Relaxed structures from a DFT study of interstitial Ta in Mg3CdTe4 (P-43m)

They can include metastable forms and reference structures, such as a clean host or a free molecule. Learned potentials proposed many of the starting structures, and made any amorphous part.

A periodic cell (Cd12Mg36TaTe48, charge +4, net moment 1 μB), relaxed in r2SCAN+rVV10:
97
Lattice="6.4584 12.9167 6.4584 6.4584 6.4584 -12.9167 -6.4584 12.9167 -6.4584" pbc="T T T"
Te 1.672 21.055 -17.659
Mg 3.231 19.107 -16.14
Ta 3.23 22.607 -16.126
Te 4.782 14.551 -14.58
Te 1.589 17.711 -14.505
Te 4.867 27.523 -14.498
Cd -0.012 12.919 -12.908
Mg 3.208 16.095 -12.918
Cd -0.038 19.343 -12.868
Cd 6.477 25.862 -12.87
Mg 3.219 22.594 -12.691
Te 4.796 11.324 -11.336
Te 1.623 14.549 -11.272
Te -1.662 17.711 -11.282
Te 4.783 17.725 -11.284
Te 4.843 24.221 -11.26
Te 8.105 27.465 -11.253
Te 1.598 20.965 -11.242
Mg 6.165 9.691 -9.683
Mg 3.182 12.897 -9.703
Mg 9.685 13.196 -9.674
Mg -0.033 16.126 -9.72
Mg 6.48 16.192 -9.67
Mg 3.251 19.372 -9.653
Mg 9.684 19.43 -9.688
Mg 0.009 22.622 -9.657
Mg 9.671 25.785 -9.689
Mg 6.452 29.004 -9.669
Mg 6.424 22.603 -9.622
Mg 3.227 25.787 -9.612
Te 4.806 14.563 -8.157
Te 8.12 11.249 -8.143
Te 1.635 11.253 -8.114
Te -1.624 14.519 -8.093
Te 1.632 17.688 -8.111
Te 8.102 17.782 -8.098
Te 4.797 21.001 -8.06
Te 11.266 21.087 -8.095
Te 8.07 24.201 -8.083
Te 4.812 27.455 -8.083
Te 4.785 8.047 -8.048
Te 1.62 24.169 -8.047
Cd 12.573 19.055 -6.782
Cd 0.339 19.721 -6.772
Mg -3.228 16.156 -6.646
Mg 3.171 9.667 -6.46
Cd 0.024 12.878 -6.51
Mg 3.268 16.169 -6.461
Mg 9.66 16.192 -6.452
Cd 6.457 19.387 -6.445
Mg 3.254 22.625 -6.414
Mg 9.615 22.608 -6.441
Cd 6.145 13.255 -6.139
Te -1.603 11.254 -4.872
Te 1.684 14.495 -4.885
Te 1.628 8.077 -4.814
Te 4.814 11.228 -4.833
Te 8.158 14.545 -4.793
Te 4.864 17.708 -4.828
Te 11.266 17.726 -4.757
Te 8.078 21.009 -4.81
Te 4.834 24.21 -4.804
Te -1.663 17.71 -4.732
Te 1.669 21.013 -4.747
Mg 3.21 6.423 -3.266
Mg 3.225 25.845 -3.27
Mg -0.023 9.635 -3.246
Mg 3.268 12.909 -3.22
Mg 0.304 16.133 -3.232
Mg 6.495 16.154 -3.202
Mg 3.306 19.335 -3.224
Mg 9.621 19.375 -3.219
Mg -0.001 22.649 -3.246
Mg 6.434 22.589 -3.233
Te 4.771 8.098 -1.659
Te 1.642 11.253 -1.692
Te 4.847 14.536 -1.657
Te -1.661 14.586 -1.689
Te 1.598 4.852 -1.633
Te 8.091 17.742 -1.61
Te 1.665 17.781 -1.584
Te 4.826 21.001 -1.631
Te 1.683 24.189 -1.634
Cd -0.034 6.505 -0.045
Mg 3.262 9.729 0.007
Cd 6.46 12.927 0.01
Mg 3.306 16.147 -0.022
Mg 9.671 16.125 -0.012
Cd 6.45 19.373 0.003
Mg 3.228 22.543 0.006
Cd 0.337 12.617 0.317
Te 1.6 8.136 1.586
Te 8.09 14.548 1.631
Te 1.643 14.638 1.641
Te 4.83 17.742 1.638
Te 4.811 11.318 1.65
Mg 6.478 16.151 3.185

A periodic cell (Cd6Mg18TaTe24, charge +3, net moment 2 μB), relaxed in r2SCAN+rVV10 with forces of up to 0.23 eV/Å left:
49
Lattice="6.4584 -6.4584 6.4584 6.4584 -6.4584 -6.4584 6.4584 12.9167 0" pbc="T T T"
Cd 6.456 -6.454 -6.452
Te 8.048 -4.86 -4.788
Te 11.186 -1.683 -4.829
Te 8.062 1.569 -4.839
Te 11.269 4.828 -4.841
Mg 9.625 -6.489 -3.222
Mg 6.429 -3.253 -3.234
Mg 12.715 -3.295 -3.216
Mg 9.616 -0.046 -3.229
Mg 6.467 3.149 -3.237
Mg 12.859 3.245 -3.241
Mg 9.709 6.433 -3.228
Te 11.272 1.573 -1.692
Te 8.066 4.808 -1.688
Te 11.224 -4.9 -1.602
Te 8.099 -1.7 -1.619
Te 1.64 -1.613 -1.604
Te 14.492 -1.649 -1.643
Te 17.739 1.619 -1.615
Te 4.795 1.65 -1.631
Te 14.533 4.742 -1.63
Te 11.219 8.101 -1.625
Cd 6.719 -6.202 -0.273
Cd 6.17 -0.294 -0.241
Mg 9.662 3.181 -0.162
Mg 9.731 -9.676 0.008
Cd 12.876 -6.517 0
Mg 9.658 -3.296 0.023
Mg 3.143 3.152 0.009
Mg 9.668 9.703 0.018
Mg 16.123 -3.259 0.134
Cd 12.707 0.196 0.231
Cd 6.637 6.19 0.237
Te 11.294 -1.721 1.626
Te 8.064 1.587 1.626
Te 14.603 1.622 1.629
Te 11.24 4.785 1.635
Te 8.039 8.121 1.623
Te 11.277 -8.11 1.66
Te 8.084 -4.848 1.696
Te 4.784 -1.673 1.7
Mg 9.702 -6.489 3.236
Mg 6.439 -3.256 3.248
Mg 9.676 -0.197 3.237
Mg 13.074 3.239 3.237
Mg 9.664 6.597 3.232
Ta 9.648 3.183 3.254
Te 8.057 -1.677 4.847
Te 11.301 1.594 4.816

A periodic cell (Cd12Mg36TaTe48, charge -1), relaxed in r2SCAN+rVV10 with forces of up to 0.11 eV/Å left:
97
Lattice="6.4584 12.9167 6.4584 6.4584 6.4584 -12.9167 -6.4584 12.9167 -6.4584" pbc="T T T"
Te 1.646 17.718 -14.563
Te 4.778 27.52 -14.548
Mg 3.226 9.769 -12.947
Cd -0.051 12.995 -12.922
Mg 3.249 16.14 -12.922
Cd 0.051 19.357 -12.886
Cd 6.461 19.387 -12.909
Mg 3.233 22.6 -12.923
Te 4.85 24.24 -11.363
Te 4.85 11.311 -11.294
Te 1.651 14.565 -11.282
Te -1.643 17.722 -11.312
Te 4.831 17.73 -11.287
Te 1.619 21.025 -11.296
Mg 6.448 22.645 -9.755
Mg 6.473 9.701 -9.697
Mg 3.213 12.895 -9.682
Mg -3.237 12.984 -9.735
Mg 0.009 16.156 -9.692
Mg 6.477 16.164 -9.668
Mg 3.227 19.393 -9.722
Mg 9.639 19.366 -9.672
Mg 9.676 25.824 -9.692
Mg 6.518 29.005 -9.721
Mg 3.456 6.384 -9.599
Mg 0.077 22.688 -9.634
Mg 3.208 25.699 -9.632
Te 4.617 21.255 -8.295
Te 4.791 27.503 -8.157
Te 1.587 11.234 -8.147
Te 8.098 11.293 -8.102
Te 4.82 14.544 -8.103
Te -1.635 14.574 -8.094
Te 1.643 17.758 -8.093
Te 11.247 21.011 -8.077
Te 8.043 24.241 -8.097
Te 4.908 8.113 -8.028
Te 8.011 17.811 -8.038
Te 1.773 24.06 -7.974
Cd 6.227 19.595 -6.648
Mg 3.224 9.709 -6.49
Cd 0.003 12.893 -6.503
Mg 3.186 16.109 -6.474
Cd -0.005 19.403 -6.457
Cd 6.459 12.923 -6.445
Mg -3.219 16.152 -6.445
Mg 9.624 16.184 -6.448
Cd 0.02 6.444 -6.233
Mg 4.35 21.476 -5.409
Te -1.635 11.259 -4.856
Te 1.529 21.121 -4.885
Te 4.732 24.311 -4.913
Te 1.71 8.119 -4.763
Te 4.825 11.273 -4.833
Te -4.817 14.546 -4.824
Te 1.61 14.511 -4.828
Te 8.172 14.473 -4.815
Te -1.625 17.741 -4.819
Te 11.353 17.677 -4.846
Te 4.825 17.376 -4.607
Te 8.428 21.02 -4.641
Ta 6.056 19.754 -3.86
Mg 3.169 19.457 -3.422
Mg 6.37 22.66 -3.43
Mg 3.281 6.441 -3.201
Mg 0.004 9.698 -3.227
Mg -3.219 12.896 -3.242
Mg 3.237 12.899 -3.234
Mg 0.024 16.153 -3.225
Mg -3.214 19.382 -3.228
Mg -0.046 22.633 -3.235
Mg 6.535 15.875 -3.102
Te -1.631 8.086 -1.657
Te 4.839 8.115 -1.655
Te -1.633 14.546 -1.654
Te 1.678 17.783 -1.691
Te 8.006 17.828 -1.695
Te 1.634 24.24 -1.677
Te 1.642 4.817 -1.636
Te 1.631 11.278 -1.628
Te 4.802 14.437 -1.53
Te 4.924 20.917 -1.535
Cd 6.557 12.76 -0.057
Mg 9.651 16.165 -0.052
Cd 0.002 19.395 -0.089
Mg 3.218 22.634 -0.071
Cd -0.003 0.011 -0.01
Cd 0.032 6.489 -0.005
Mg 3.26 9.696 0.003
Mg 3.22 16.153 -0.041
Te 1.652 8.111 1.64
Te 1.643 14.573 1.621
Te 8.054 14.581 1.582
Te 1.683 20.989 1.565
Te 4.791 11.317 1.652
Te 4.797 17.671 1.693
Mg 6.466 16.1 3.256

A periodic cell (Cd6Mg18TaTe24, charge -1), relaxed in r2SCAN+rVV10:
49
Lattice="6.4584 -6.4584 6.4584 6.4584 -6.4584 -6.4584 6.4584 12.9167 0" pbc="T T T"
Te 11.392 4.913 -4.875
Te 8.616 -4.743 -4.742
Te 11.451 -1.36 -4.682
Te 8.099 1.713 -4.687
Mg 6.605 -3.451 -3.408
Mg 12.966 3.298 -3.25
Mg 9.692 6.418 -3.241
Mg 9.746 0.139 -3.103
Mg 9.766 -6.293 -2.727
Te 8.219 -1.772 -1.788
Te 4.984 -4.96 -1.684
Te 14.555 -1.642 -1.63
Te 8.054 4.824 -1.637
Te 17.805 1.568 -1.533
Te 11.331 1.767 -1.544
Te 14.563 4.787 -1.484
Te 11.401 -4.582 -1.366
Te 4.54 1.924 -1.445
Cd 5.534 -1.233 -1.279
Cd 0.349 -0.154 -0.178
Ta 3.196 -0.226 -0.197
Mg 3.45 -3.188 -0.149
Cd 12.89 -0.05 -0.015
Cd 6.586 6.604 -0.015
Cd 12.999 -6.374 0.064
Mg 16.145 -3.147 0.093
Mg 16.163 3.143 0.096
Mg 9.518 3.172 0.092
Mg 3.249 3.753 0.144
Cd 12.927 6.381 0.138
Mg 9.612 -3.134 0.177
Te 7.832 1.491 1.44
Te 11.426 -8.144 1.585
Te 11.115 4.845 1.648
Te 8.225 8.241 1.589
Te 8.079 -4.849 1.738
Te 11.218 -1.523 1.746
Te 14.48 1.558 1.657
Te 4.627 -1.418 1.93
Mg 6.355 -3.237 3.245
Mg 9.501 0.179 3.158
Mg 12.65 3.127 3.166
Mg 6.526 3.182 3.156
Mg 9.813 -6.547 3.252
Mg 12.791 -3.225 3.293
Mg 9.655 6.543 3.295
Te 14.754 4.347 4.335
Te 7.99 -1.53 4.769
Te 11.148 1.608 4.906

A periodic cell (Cd6Mg18TaTe24, net moment 3 μB), relaxed in r2SCAN+rVV10 with forces of up to 0.17 eV/Å left:
49
Lattice="6.4584 -6.4584 6.4584 6.4584 -6.4584 -6.4584 6.4584 12.9167 0" pbc="T T T"
Te 8.012 -4.776 -4.881
Te 11.256 -1.656 -4.814
Te 8.178 1.643 -4.781
Te 11.261 4.854 -4.829
Mg 6.347 -3.14 -3.35
Mg 12.727 3.057 -3.331
Mg 9.45 -6.417 -3.15
Mg 12.884 -3.236 -3.218
Mg 9.676 -0.061 -3.168
Mg 9.568 6.377 -3.229
Te 10.939 8.36 -1.869
Te 14.561 -1.673 -1.662
Te 14.634 4.288 -1.731
Te 8.034 -1.712 -1.634
Te 4.926 1.594 -1.568
Te 11.191 1.598 -1.566
Te 8.073 4.729 -1.6
Te 11.306 -4.923 -1.531
Cd 6.962 -5.48 -1.197
Ta 9.232 -6.592 -0.217
Cd 13.213 -6.462 -0.059
Cd 12.947 -0.006 -0.055
Mg 9.641 -3.284 0.038
Mg 16.177 -3.234 -0.023
Mg 3.268 3.183 -0.021
Cd 6.451 6.421 -0.047
Cd 6.515 -0.05 0.081
Mg 16.234 3.008 0.083
Mg 9.747 3.299 0.149
Mg 9.584 9.734 0.126
Te 11.467 5.024 1.404
Te 11.254 -7.934 1.496
Te 11.308 -1.658 1.576
Te 8.05 7.996 1.645
Te 4.738 -1.55 1.689
Te 8.102 1.625 1.704
Te 14.48 1.591 1.667
Te 8.205 -4.821 1.854
Mg 12.793 3.324 3.1
Mg 9.755 6.31 3.114
Mg 12.898 -3.251 3.205
Mg 6.333 -3.237 3.212
Mg 9.748 -0.033 3.206
Mg 9.729 -6.487 3.411
Te 8.15 -1.736 4.736
Te 11.3 1.633 4.795
Te 14.501 4.758 4.821
Te 11.286 7.978 4.783
Cd 12.928 6.421 6.403

A periodic cell (Cd6Mg18TaTe24, net moment 3 μB), relaxed in r2SCAN+rVV10:
49
Lattice="6.4584 -6.4584 6.4584 6.4584 -6.4584 -6.4584 6.4584 12.9167 0" pbc="T T T"
Cd 12.947 6.365 -6.316
Te 8.08 -4.728 -4.854
Te 8.242 1.436 -4.839
Te 11.285 4.703 -4.776
Mg 9.622 -6.361 -3.161
Mg 6.471 -3.148 -3.172
Mg 9.811 -0.149 -3.158
Mg 6.764 3.135 -3.232
Mg 12.982 3.185 -3.193
Mg 9.706 6.398 -3.224
Te 4.599 1.95 -1.949
Te 14.642 -1.808 -1.72
Te 11.232 8.14 -1.685
Te 8.053 -8.039 -1.58
Te 11.213 -4.744 -1.568
Te 11.397 1.54 -1.628
Te 8.122 -1.626 -1.514
Te 8.249 4.726 -1.531
Te 17.583 1.425 -1.391
Cd 5.821 0.205 -0.206
Cd 13.21 0.011 -0.121
Mg 3.075 3.38 -0.143
Cd 12.865 -6.412 -0.046
Mg 16.226 -3.371 -0.031
Cd 6.499 6.339 0.021
Cd 12.812 6.511 -0.03
Mg 9.656 9.685 0.005
Mg 9.678 -9.601 0.068
Mg 9.814 3.067 0.068
Mg 9.849 -2.989 0.162
Ta 7.42 -1.384 1.377
Te 7.873 -4.54 1.527
Te 11.765 -1.653 1.607
Te 4.84 4.677 1.593
Te 8.097 8.028 1.628
Te 11.265 -7.987 1.681
Te 8.194 1.451 1.651
Te 14.618 1.654 1.684
Te 11.355 4.775 1.659
Te 4.595 -1.891 1.99
Mg 9.928 -0.187 3.033
Mg 9.518 -6.289 3.071
Mg 6.495 3.055 3.187
Mg 9.697 6.378 3.195
Mg 12.958 3.192 3.302
Mg 6.209 -3.478 3.508
Te 7.915 -1.526 4.557
Te 8.128 -8.008 4.812
Te 11.354 1.484 4.803

A periodic cell (Cd6Mg18TaTe24, net moment 3 μB), relaxed in r2SCAN+rVV10:
49
Lattice="6.4584 -6.4584 6.4584 6.4584 -6.4584 -6.4584 6.4584 12.9167 0" pbc="T T T"
Te 11.344 4.918 -4.869
Te 8.145 -4.835 -4.827
Te 8.096 1.586 -4.721
Te 11.128 -1.924 -4.523
Mg 6.51 -3.232 -3.254
Mg 12.933 3.169 -3.291
Mg 9.687 -6.482 -3.186
Mg 13.05 -3.314 -3.104
Mg 6.573 3.328 -3.125
Mg 9.582 6.365 -3.089
Mg 9.589 -0.103 -3.048
Te 4.837 -4.809 -1.726
Te 4.848 1.648 -1.664
Te 11.312 -4.879 -1.585
Te 11.295 1.615 -1.636
Te 14.514 4.816 -1.644
Te 8.067 11.24 -1.606
Te 8.006 -1.704 -1.48
Te 14.643 -1.707 -1.515
Te 7.912 5.006 -1.43
Mg 9.719 -9.692 -0.09
Cd 6.499 -6.345 -0.071
Mg 9.659 3.339 -0.128
Cd 12.92 -12.751 -0.041
Mg 9.753 -3.255 0.04
Mg 3.433 -3.149 -0.014
Cd 12.95 0.002 0
Mg 3.254 3.209 -0.029
Ta 6.327 9.34 0.045
Cd 12.911 -6.47 0.086
Mg 16.267 -3.429 0.079
Cd 6.468 0.114 0.051
Cd 5.323 7.048 1.095
Te 11.308 4.925 1.487
Te 11.271 -8.149 1.639
Te 11.353 -1.66 1.639
Te 14.695 1.58 1.565
Te 8.178 1.693 1.607
Te 8.14 -4.838 1.664
Te 4.901 -1.546 1.675
Te 8.396 8.214 1.669
Mg 13.052 3.352 2.906
Mg 9.68 -0.054 3.14
Mg 9.737 -6.475 3.232
Mg 6.536 -3.181 3.21
Mg 9.719 6.327 3.257
Te 11.366 1.79 4.383
Te 4.848 -4.8 4.715
Te 8.131 -1.587 4.865

A periodic cell (Cd6Mg18TaTe24, charge +4, net moment 1 μB), relaxed in r2SCAN+rVV10 with forces of up to 0.12 eV/Å left:
49
Lattice="6.4584 -6.4584 6.4584 6.4584 -6.4584 -6.4584 6.4584 12.9167 0" pbc="T T T"
Te 8.251 1.437 -4.969
Te 11.224 4.693 -4.824
Te 7.931 -5.037 -4.623
Mg 9.692 6.435 -3.307
Mg 12.875 -3.241 -3.235
Mg 9.704 -0.104 -3.218
Mg 9.688 -6.554 -3.107
Mg 6.361 -3.317 -3.109
Mg 12.863 3.227 -3.127
Te 14.516 -1.672 -1.655
Te 7.823 4.788 -1.687
Te 11.35 -11.241 -1.563
Te 11.309 -4.84 -1.619
Te 8.102 -1.695 -1.631
Te 11.248 1.525 -1.614
Te 4.798 1.846 -1.618
Te 11.2 7.955 -1.562
Te 8.083 11.26 -1.607
Te 14.532 4.757 -1.547
Mg 16.138 -3.266 -0.074
Cd 12.87 -6.522 0
Mg 9.646 -3.322 0.024
Mg 3.275 -3.213 -0.009
Cd 6.488 -0.104 0.012
Cd 19.301 -0.101 0.011
Cd 12.998 0.019 0.012
Mg 9.712 3.216 -0.043
Cd 12.888 6.368 0.045
Mg 9.718 -9.686 0.058
Mg 2.946 2.94 0.242
Cd 6.743 6.617 0.288
Te 4.805 4.767 1.38
Te 7.969 1.745 1.499
Te 8.075 -4.874 1.629
Te 14.556 1.611 1.649
Te 11.327 -8.105 1.701
Te 4.846 -1.615 1.667
Te 11.212 4.764 1.679
Te 11.308 -1.682 1.812
Te 8.23 8.212 1.821
Mg 13.07 -3.524 2.966
Mg 9.489 0.106 2.956
Mg 9.627 -6.487 3.199
Mg 6.472 -3.296 3.179
Mg 12.969 3.234 3.178
Mg 9.773 6.453 3.348
Te 8.339 -1.682 4.82
Ta 11.326 -1.629 4.822
Te 11.34 1.297 4.796

A periodic cell (Cd6Mg18TaTe24, charge +4, net moment 1 μB), relaxed in r2SCAN+rVV10:
49
Lattice="6.4584 -6.4584 6.4584 6.4584 -6.4584 -6.4584 6.4584 12.9167 0" pbc="T T T"
Ta 5.044 -4.83 -4.894
Te 7.805 -4.776 -4.856
Te 11.284 5.079 -4.856
Te 11.26 -1.685 -4.761
Te 8.166 1.668 -4.792
Mg 9.853 -6.44 -3.257
Mg 12.944 3.243 -3.302
Mg 12.939 -3.24 -3.196
Mg 9.81 0.088 -3.214
Mg 6.446 3.176 -3.208
Mg 9.452 6.255 -3.025
Mg 6.495 -2.849 -2.876
Te 11.315 8.043 -1.871
Te 8.022 -7.912 -1.841
Te 1.841 -1.789 -1.806
Te 14.613 -1.634 -1.667
Te 11.299 -4.823 -1.578
Te 4.838 1.526 -1.621
Te 11.4 1.726 -1.605
Te 8.31 -1.505 -1.496
Te 8.005 4.674 -1.461
Te 11.335 -11.258 -1.433
Mg 9.538 -9.422 -0.244
Cd 13.129 -6.369 -0.103
Mg 16.155 -3.22 -0.057
Cd 12.989 -0.034 -0.092
Mg 3.347 3.292 -0.098
Cd 6.527 -6.437 0.007
Mg 3.292 -3.288 0.008
Mg 9.825 -3.181 0.119
Cd 6.573 0.071 0.085
Mg 9.762 3.196 0.096
Cd 6.436 6.431 0.101
Te 11.391 -8.267 1.519
Te 8.112 -4.798 1.625
Te 4.874 -1.658 1.584
Te 14.89 1.636 1.559
Te 11.376 4.878 1.636
Te 8.156 8.092 1.636
Te 11.429 -1.542 1.687
Te 8.164 1.652 1.736
Mg 9.752 -6.446 3.13
Mg 6.521 -3.174 3.235
Mg 12.962 3.178 3.155
Mg 9.719 6.44 3.242
Mg 9.799 0.044 3.274
Te 8.171 -1.643 4.793
Te 11.407 1.673 4.869
Cd 13.131 6.164 6.147

A periodic cell (Cd6Mg18TaTe24, charge +4, net moment 1 μB), relaxed in HSE06:
49
Lattice="6.4584 -6.4584 6.4584 6.4584 -6.4584 -6.4584 6.4584 12.9167 0" pbc="T T T"
Te 8.14 -4.768 -4.805
Te 11.233 -1.686 -4.805
Te 11.267 4.816 -4.758
Mg 9.671 -6.692 -3.223
Mg 6.191 -3.269 -3.222
Ta 9.687 -3.228 -3.247
Mg 9.705 0.238 -3.223
Mg 12.916 3.23 -3.218
Mg 9.648 6.454 -3.23
Te 11.252 -4.764 -1.703
Te 8.124 -1.69 -1.704
Te 4.851 1.585 -1.721
Te 11.27 -11.232 -1.626
Te 14.604 -1.577 -1.594
Te 11.324 1.652 -1.599
Te 8.11 4.771 -1.631
Te 14.515 4.804 -1.601
Te 11.235 8.033 -1.591
Te 8.123 11.236 -1.628
Mg 3.23 3.229 -0.289
Cd 6.797 6.787 -0.313
Mg 16.168 -3.187 0.02
Cd 12.965 0.038 0.004
Mg 16.066 3.171 0.003
Mg 9.77 3.285 0.001
Cd 12.878 6.416 0.005
Mg 9.666 9.645 0.017
Mg 9.688 -3.226 0.242
Cd 13.182 -6.754 0.304
Cd 6.197 0.293 0.302
Te 11.187 -8.094 1.612
Te 8.055 -4.866 1.627
Te 14.519 -4.758 1.62
Te 4.852 -1.698 1.621
Te 11.321 -1.586 1.627
Te 8.188 1.638 1.612
Te 14.537 1.625 1.672
Te 11.296 4.835 1.67
Te 8.108 8.105 1.7
Mg 9.611 -6.476 3.227
Mg 6.47 -3.286 3.226
Mg 12.901 -3.17 3.226
Mg 9.762 0.02 3.228
Mg 12.912 3.228 3.212
Mg 6.724 3.272 3.234
Mg 9.729 6.468 3.227
Te 8.065 -1.586 4.737
Te 11.253 1.675 4.838
Cd 12.586 6.124 6.144

A periodic cell (Cd6Mg18TaTe24, charge +3, net moment 2 μB), relaxed in HSE06 with forces of up to 0.11 eV/Å left:
49
Lattice="6.4584 -6.4584 6.4584 6.4584 -6.4584 -6.4584 6.4584 12.9167 0" pbc="T T T"
Te 8.326 -4.844 -4.878
Te 8.065 1.634 -4.813
Te 11.355 4.891 -4.782
Mg 6.441 -3.288 -3.29
Mg 9.731 -0.013 -3.314
Mg 12.86 3.168 -3.215
Mg 6.458 3.256 -3.194
Mg 9.73 6.504 -3.203
Mg 9.443 -6.605 -3.005
Mg 13.084 -3.006 -3
Te 11.301 -4.845 -1.861
Te 8.248 -1.805 -1.803
Te 8.115 4.826 -1.673
Te 11.328 -11.208 -1.626
Te 4.87 -4.79 -1.584
Te 11.231 1.561 -1.615
Te 14.683 -1.507 -1.485
Te 14.429 4.688 -1.488
Te 4.838 1.616 -1.422
Cd 6.68 -0.254 -0.268
Mg 3.056 3.431 -0.191
Cd 6.551 6.489 -0.085
Cd 12.922 -6.446 0.011
Mg 9.725 -3.297 0.004
Mg 9.637 3.228 -0.047
Mg 9.64 9.709 -0.031
Mg 16.21 -3.204 0.1
Cd 12.908 0.04 0.083
Mg 16.162 3.193 0.085
Cd 12.837 6.415 0.089
Te 8.093 -4.826 1.631
Te 11.248 -1.665 1.64
Te 4.786 -1.367 1.594
Ta 4.86 1.597 1.577
Te 7.815 1.633 1.593
Te 4.888 4.6 1.579
Te 8.093 8.1 1.642
Te 11.303 -8.046 1.653
Te 14.546 1.638 1.7
Te 11.194 4.759 1.665
Mg 6.425 -3.2 3.155
Mg 9.681 0.049 3.177
Mg 12.864 3.198 3.246
Mg 9.737 6.517 3.236
Mg 9.657 -6.461 3.265
Te 7.982 -1.512 4.679
Te 14.54 4.805 4.788
Te 11.228 1.607 4.863
Cd 12.914 6.413 6.365

A periodic cell (Cd6Mg18TaTe24, charge +2, net moment 3 μB), relaxed in HSE06:
49
Lattice="6.4584 -6.4584 6.4584 6.4584 -6.4584 -6.4584 6.4584 12.9167 0" pbc="T T T"
Te 8.279 -4.835 -4.862
Te 8.072 1.625 -4.82
Te 11.354 4.874 -4.802
Mg 6.463 -3.271 -3.287
Mg 9.723 -0.032 -3.304
Mg 6.46 3.235 -3.196
Mg 12.875 3.173 -3.221
Mg 9.73 6.488 -3.22
Mg 9.485 -6.614 -3.056
Mg 13.095 -3.052 -3.056
Te 11.284 -4.827 -1.837
Te 8.191 -1.744 -1.748
Te 8.119 4.823 -1.675
Te 4.86 -4.794 -1.608
Te 11.236 1.573 -1.626
Te 14.659 -1.525 -1.496
Te 4.808 1.647 -1.474
Te 14.438 4.711 -1.503
Cd 6.617 -0.189 -0.183
Mg 3.072 3.411 -0.165
Cd 6.522 6.438 -0.051
Cd 12.898 -6.422 -0.021
Mg 9.714 -3.28 -0.015
Mg 9.642 3.223 -0.035
Mg 9.651 9.705 -0.024
Mg 16.205 -3.218 0.079
Cd 12.897 0.036 0.073
Mg 16.165 3.203 0.067
Cd 12.844 6.437 0.078
Te 11.305 -8.047 1.643
Te 8.098 -4.823 1.631
Te 11.257 -1.671 1.64
Te 4.762 -1.457 1.624
Ta 4.857 1.598 1.583
Te 7.91 1.654 1.623
Te 4.876 4.64 1.595
Te 8.091 8.085 1.633
Te 14.548 1.639 1.686
Te 11.208 4.777 1.662
Mg 6.425 -3.202 3.16
Mg 9.682 0.039 3.179
Mg 12.869 3.202 3.245
Mg 9.727 6.509 3.247
Mg 9.672 -6.456 3.263
Te 7.99 -1.524 4.699
Te 4.873 -4.77 4.839
Te 14.545 4.805 4.787
Te 11.25 1.596 4.859
Cd 6.501 -6.478 6.4

A periodic cell (Cd6Mg18TaTe24, charge +1, net moment 2 μB), relaxed in HSE06:
49
Lattice="6.4584 -6.4584 6.4584 6.4584 -6.4584 -6.4584 6.4584 12.9167 0" pbc="T T T"
Te 8.317 -4.856 -4.871
Te 8.083 1.618 -4.825
Te 11.368 4.863 -4.809
Mg 6.502 -3.283 -3.311
Mg 9.737 -0.073 -3.328
Mg 6.447 3.229 -3.214
Mg 12.893 3.168 -3.22
Mg 9.735 6.475 -3.229
Mg 9.48 -6.632 -3.046
Mg 13.106 -3.046 -3.045
Te 11.286 -4.833 -1.876
Te 8.169 -1.722 -1.743
Te 8.124 4.813 -1.686
Te 11.342 -11.246 -1.604
Te 4.858 -4.789 -1.631
Te 11.223 1.58 -1.645
Te 4.712 1.747 -1.575
Te 14.639 -1.5 -1.453
Te 14.408 4.718 -1.47
Cd 6.581 -0.155 -0.167
Mg 3.078 3.402 -0.177
Mg 9.721 -3.28 -0.059
Cd 12.864 -6.385 -0.044
Cd 0.086 -0.006 -0.037
Mg 9.635 3.217 -0.014
Cd 6.504 6.393 -0.034
Mg 9.662 9.699 -0.005
Mg 9.713 -9.708 0.061
Mg 16.206 -3.224 0.072
Cd 12.87 0.071 0.089
Cd 12.823 6.461 0.093
Ta 4.975 1.466 1.461
Te 11.315 -8.053 1.64
Te 8.095 -4.808 1.613
Te 11.245 -1.661 1.626
Te 4.895 4.6 1.581
Te 8.086 8.058 1.629
Te 4.654 -1.548 1.732
Te 14.551 1.653 1.698
Te 7.99 1.758 1.73
Te 11.207 4.792 1.677
Mg 9.68 -6.438 3.246
Mg 6.418 -3.192 3.167
Mg 9.669 0.046 3.186
Mg 12.872 3.216 3.261
Mg 9.714 6.505 3.275
Te 7.973 -1.509 4.718
Te 14.564 4.806 4.786
Te 11.27 1.589 4.867

A periodic cell (Cd6Mg18TaTe24, net moment 3 μB), relaxed in HSE06 with forces of up to 0.19 eV/Å left:
49
Lattice="6.4584 -6.4584 6.4584 6.4584 -6.4584 -6.4584 6.4584 12.9167 0" pbc="T T T"
Te 11.308 4.779 -4.862
Te 7.91 -4.812 -4.824
Te 8.123 1.655 -4.839
Ta 10.077 -3.558 -3.58
Mg 9.797 -6.593 -3.325
Mg 9.718 6.428 -3.289
Mg 6.287 -3.232 -3.219
Mg 9.724 0.066 -3.217
Mg 12.928 3.201 -3.245
Te 8.3 -1.89 -1.904
Te 8.107 -8.103 -1.693
Te 14.578 -1.661 -1.656
Te 4.979 1.463 -1.733
Te 8.165 4.75 -1.705
Te 11.329 1.638 -1.616
Te 11.232 8.028 -1.616
Te 11.289 -4.949 -1.458
Mg 3.373 3.079 -0.161
Cd 6.674 6.511 -0.157
Mg 16.138 3.212 -0.058
Cd 6.508 -6.471 -0.042
Mg 16.177 -3.263 -0.042
Mg 3.248 -3.243 0.019
Cd 12.956 -0.032 -0.027
Mg 9.721 3.206 0.024
Cd 13.139 -6.636 0.081
Mg 9.712 -3.241 0.052
Cd 5.304 1.184 1.189
Te 4.94 -1.708 1.521
Te 4.795 5.011 1.499
Te 11.242 -8.087 1.566
Te 8.073 -4.832 1.628
Te 11.309 -1.615 1.624
Te 8.177 1.584 1.6
Te 14.583 1.61 1.598
Te 11.334 4.821 1.603
Te 8.129 8.07 1.646
Mg 9.691 -6.437 3.189
Mg 6.442 -3.245 3.211
Mg 12.887 -3.25 3.199
Mg 9.706 -0.007 3.221
Mg 6.539 3.176 3.186
Mg 12.936 3.196 3.177
Mg 9.725 6.411 3.207
Te 8.168 -1.728 4.779
Te 11.335 1.609 4.804
Te 14.603 4.766 4.767
Te 11.29 8.06 4.807
Cd 12.892 6.323 6.323
